First-principles data

| formula | symmetry | case | functional | remark | result | experiment |
|---|---|---|---|---|---|---|
| tetragonal Zr$_{2}$Pd$_{2}$Ag$_{2}$InAl | P$\bar{4}$m2, No. 115 | neutral $\mathrm{Vac_{Al}}$, supercell of 32 atoms | WC | - | mean density of states in a window of roughly ±0.4 eV centred on E$_{F}$ 0.482 states/eV per atom | - |
| Mg3ZrCu8 | P3m1 | Zn substituting for Cu (site 1 of 4), 1 in 24 | SevenNet-l3i5 (machine-learned potential) | - | substitution energy -0.3 eV | - |
| ScTiO | P4/nmm | (110) surface, 6.6 Å film | LDA | doubtful: it includes the strain energy of another functional's geometry | surface energy per unit area 1.8 J m-2 | - |
| zircon-type HoCrO$_{4}$(100) surface | - | 10.7-Å-thick slab | MACE-MPA-0 (machine-learned potential) | - | surface energy per unit area 0.6 J m-2 | - |
| B20 NiSi | P2$_{1}$3, No. 198 | - | BEEF-vdW | - | mean density of states in a window of roughly ±0.4 eV centred on E$_{F}$ 0.349 states/eV per atom | - |
| rhombohedral MgHg$_{3}$SeTe$_{3}$(11$\bar{2}$0) surface | R3m, No. 160 | 11.3-Å-thick slab | HSE | - | calculated band-gap energy 1.3 eV | - |
| rhombohedral Ge$_{6}$SnTe$_{8}$ | R$\bar{3}$, No. 148 | sheet, number of layers: 1 | HSE | - | calculated minimum direct band gap 0.739 eV | - |
| SrHfIr2Al | I-4m2 | neutral Ir vacancy, 25-atom cell | r2SCAN+SOC | - | mean density of states in a window of roughly ±0.4 eV centred on E$_{F}$ 0.524 states/eV per atom | - |
| orthorhombic MgCdTe$_{2}$ | Pmn2$_{1}$, No. 31 | neutral $\mathrm{Vac_{Mg}}$, supercell of 32 atoms | HSE | - | M$_{tot}$ per cell 2 Bohr magnetons; largest atomic spin magnetic moment 0.297 Bohr magnetons | - |
| TiV2Ir | Ama2 | (110) surface, 9.8 Å film | r2SCAN+SOC | - | mean density of states in a window of roughly ±0.2 eV centred on E$_{F}$ 1.044 states/eV per atom | - |
| monoclinic Zr$_{2}$CoGa(110) surface | P2$_{1}$/m, No. 11 | 9.1-Å-thick slab | r²SCAN | - | surface energy per unit area 2.1 J m-2 | - |
| trirutile Ta$_{2}$VO$_{6}$ | - | $\mathrm{Lu_{Ta}}$, 1 of 8 replaced | OFR2 | not the ground state; doubtful: it includes the strain energy of another functional's geometry | substitution energy -2.4 eV | - |
| MoSi2-type Au2Al | I4/mmm | - | MVS | - | calculated band-gap energy 0.0 eV | Au2Al (phase not stated): band gap = 0 eV (metallic, no gap) |
| monoclinic Zr$_{2}$Ti$_{3}$Si$_{4}$(010) surface | P2$_{1}$/c, No. 14 | 6.8-Å-thick slab | r²SCAN | - | calculated band-gap energy 0.0 eV | - |
| trigonal YScCu$_{2}$Ga$_{2}$ | P$\bar{3}$m1, No. 164 | - | GGA-PBEsol | - | mean density of states in a window of roughly ±0.4 eV centred on E$_{F}$ 0.566 states/eV per atom | - |
| tetragonal CsCo$_{2}$S$_{2}$(101) surface | I4/mmm, No. 139 | 3.6-Å-thick slab | BLYP | doubtful: it includes the strain energy of another functional's geometry | surface energy per unit area 0.3 J m-2 | - |